r2SCAN meta-GGA predicts that gallium replacing zinc (Ga_Zn) in a sheet of zinc indium selenide (1 in 4) (remark: doubtful) has a work function φ of 5.4 eV. DFT (PBEsol) gives a (110) slab of tetragonal AgMg4Sc3 (P4/mmm, tetragonal) (4.9 Å film) a work function φ of 3.7 eV.